Simulation summary

Compound, Space group, Case, Functional, Remark, Result
copper titanium telluride Cu2TiTe3, -, "I substitutional on Te (next to 3 Cu and 2 Ti) in a sheet, 5.56% I", r2SCAN meta-GGA, -, separation of the outermost nuclei along the surface normal 3.806 Å; average bond length at the dopant site (5 nearest neighbors) 2.862 Å; areal strain based on area per atom 0.439 %
CBiO3, -, "neutral C vacancy in a sheet, 40-atom cell", r2SCAN meta-GGA, -, separation of the outermost nuclei along the surface normal 3.296 Å; average outward displacement of the defect's nearest neighbors 0.105 Å; largest host-atom relaxation distance 0.376 Å
V2Te3, -, "Bi substituting for Te (site 1 of 3) in a sheet, 8.33% Bi", r2SCAN meta-GGA, -, separation of the outermost nuclei along the surface normal 4.745 Å; average bond length at the dopant site (3 nearest neighbors) 2.834 Å; areal strain based on area per atom -1.237 %
Hf3TaSe8, -, "neutral Se vacancy (site 1 of 4) in a sheet, 36-atom cell", r2SCAN meta-GGA, -, separation of the outermost nuclei along the surface normal 3.633 Å; average outward displacement of the defect's nearest neighbors 0.403 Å; largest host-atom relaxation distance 0.458 Å
Pt3Hf2S7Se3, -, "neutral Se vacancy (site 1 of 3) in a sheet, 30-atom cell", DFT (PBEsol), -, separation of the outermost nuclei along the surface normal 3.970 Å; average outward displacement of the defect's nearest neighbors 0.513 Å; largest host-atom relaxation distance 0.755 Å
VHfS2Se2, -, "neutral Hf vacancy in a sheet, 36-atom cell", DFT (PBEsol), -, separation of the outermost nuclei along the surface normal 3.083 Å; average outward displacement of the defect's nearest neighbors -0.085 Å; largest host-atom relaxation distance 0.224 Å
gallium aluminum sulfide GaAlS3, -, "neutral Ga-on-Al antisite defect in a sheet, 20-atom cell", HSE06 hybrid DFT, -, separation of the outermost nuclei along the surface normal 6.794 Å; average outward displacement of the defect's nearest neighbors 0.035 Å; largest host-atom relaxation distance 0.055 Å
Ca2MnI6, -, "neutral Mn vacancy in a sheet, 36-atom cell", r2SCAN meta-GGA, -, separation of the outermost nuclei along the surface normal 3.637 Å; average outward displacement of the defect's nearest neighbors 0.194 Å; largest host-atom relaxation distance 0.196 Å
Bi3InSb2Te9, -, "neutral Te vacancy (site 7 of 9) in a sheet, 30-atom cell", HSE06 hybrid DFT, -, separation of the outermost nuclei along the surface normal 7.478 Å; average outward displacement of the defect's nearest neighbors -0.062 Å; largest host-atom relaxation distance 0.266 Å
Ta2Te2Se, -, "neutral Se vacancy in a sheet, 30-atom cell", r2SCAN meta-GGA, -, separation of the outermost nuclei along the surface normal 4.295 Å; average outward displacement of the defect's nearest neighbors -0.002 Å; largest host-atom relaxation distance 0.161 Å
Ge2SeTe, Pmc21, "sheet, 4 layers", r2SCAN+rVV10, doubtful: the cell's symmetry or starting geometry may have kept it from a lower structure, separation of the outermost nuclei along the surface normal 20.84 Å
Hf2PtS3Se3, -, "neutral S vacancy (site 1 of 3) in a sheet, 27-atom cell", HSE06 hybrid DFT, -, separation of the outermost nuclei along the surface normal 3.362 Å; average outward displacement of the defect's nearest neighbors 0.139 Å; largest host-atom relaxation distance 0.272 Å
CaMnCl6, -, "neutral Cl vacancy in a sheet, 32-atom cell", DFT (PBEsol), -, separation of the outermost nuclei along the surface normal 3.773 Å; average outward displacement of the defect's nearest neighbors 0.548 Å; largest host-atom relaxation distance 1.029 Å
vanadium tin selenide VSnSe4, -, "S substitutional on Se (next to 2 Sn and 1 V) in a sheet, 6.25% S", r2SCAN meta-GGA, -, separation of the outermost nuclei along the surface normal 3.256 Å; average bond length at the dopant site (3 nearest neighbors) 2.524 Å; areal strain based on area per atom -0.314 %
Ge2SnF8, -, "neutral F vacancy (site 1 of 3) in a sheet, 33-atom cell", HSE06 hybrid DFT, -, separation of the outermost nuclei along the surface normal 3.140 Å; average outward displacement of the defect's nearest neighbors 0.095 Å; largest host-atom relaxation distance 1.271 Å
tungsten molybdenum selenide WMo2Se6, -, "neutral Mo-on-Se antisite defect (next to 2 Mo and 1 W) in a sheet, 27-atom cell", DFT (PBEsol), -, separation of the outermost nuclei along the surface normal 3.625 Å; average outward displacement of the defect's nearest neighbors -0.017 Å; largest host-atom relaxation distance 0.127 Å
Ni2SeS3, -, "neutral Ni vacancy (next to 6 S) in a sheet, 36-atom cell", HSE06 hybrid DFT, -, separation of the outermost nuclei along the surface normal 3.344 Å; average outward displacement of the defect's nearest neighbors -0.049 Å; largest host-atom relaxation distance 0.727 Å